Calculated properties

* Y<sub>6</sub>As<sub>2</sub>P<sub>3</sub>Te [C2/m, no. 12]: DFT-r2SCAN E<sub>form</sub> -1.9 eV/atom
* La<sub>4</sub>RhAu<sub>2</sub>In [R-3m, no. 166]: DFT-r2SCAN E<sub>form</sub> -0.8 eV/atom